DFT results

Compound, Space group, Case, Theory, Result
Cs2AgScCl6, Fm-3m, -, a fit to the RPA's screening (on r2SCAN's bands), screening parameter 1.27 Å⁻¹
AsP3S6, P2_1/m, -, HSE06+D3, V/N 22.2 Å3/atom
Ta2W2Co2PbSn, Pmma, -, r2SCAN, density ρ 13.00 g/cm3; formation energy ΔEcp relative to the most competing phases 131 meV per atom; cohesive energy 5.94 eV/atom; density of states at the Fermi level 0.37 per eV per atom
KSbO3-type La3Ir3O11, -, "neutral V_O, O-rich conditions", r2SCAN, energy of formation 2.79 eV
Li2Pr2Ge3, Cmcm, -, r2SCAN, density ρ 5.80 g/cm3; formation energy ΔEcp relative to the most competing phases -8 meV per atom; density of states at the Fermi level 0.16 per eV per atom
La3Ru2Zn2P, I4/mmm, -, PBEsol, shear modulus 33 GPa; elastic modulus (E) 87 GPa
MnFe3Al2, Cmmm, -, r2SCAN, K0 129 GPa
Ba2Y2O5, Pnma, -, r2SCAN, E_f -3.35 eV/atom
AgCu9Be5Si5Te20, I-4, -, HSE06, theoretical band gap 1.21 eV
Ba5Sr2O5(O2)2, I4/mmm, -, TASK, theoretical energy difference ΔEg between the smallest direct and fundamental band gaps in TASK 0.19 eV
divanadium pentoxide (V2O5), P4/n, -, r2SCAN+U+rVV10, magnetic moment 0.00 μB/atom
SmNb4S8, P6_3/mmc, (0001) slab, RPBE, adsorption energy of CO calculated with the RPBE functional -0.50 eV
NaAgSc6I12, R-3, -, HSE06, theoretical band gap 0.83 eV
MgSnTaS6, P312, (0001) slab, r2SCAN, workfunction 6.84 eV
TaPd2Cu, I4/mmm, -, r2SCAN, magnetic moment 0.00 μB/atom
Re2O7, P-1, -, r2SCAN, magnetic moment 0.00 μB/atom